* otherwise H-terminated Si(001)-2×1, band of the bend of GeH bonded to Ge and Si (the lower in wavenumber of 2 such; one mode per cell) at the reacting site after the step GeH3* → GeH* + H2(g) (at the two atoms of one dimer (Ge-GeH3 and Ge-H)), 2.4 nm² surface cell: DFT-PBEsol (remark: not checked against measurements; the product may have lower forms) infrared intensity (per cell, field normal to the surface) 0.3 km/mol
* α-cristobalite SiO2(101) with 4.9 single silanols per nm², band of the O-H stretch of weakly hydrogen-bonded OH bonded to Si (the lower in wavenumber of 2 such; one mode per cell) at the reacting site before the step Hf-O-H* + HfCl4 → Hf-O-HfCl3* + HCl (earlier: HfCl4 binds at O-H and loses Cl as HCl, then H2O replaces the grafted group's Cl with OH, releasing HCl (three times)), 1.6 nm² cell: rev-vdW-DF2 (remark: not checked against measurements) infrared intensity (per cell, field normal to the surface) 15 km/mol